optB88-vdW gives Pt2SSe3 (P1) (remark: doubtful: it relaxed to a cell whose proportions differ from the given one's by over 8%) an average DOS within approximately ±0.4 eV of the Fermi level of 0.179 states/eV per atom and an energy relative to the Pm ordering of 0.313 meV atom⁻¹.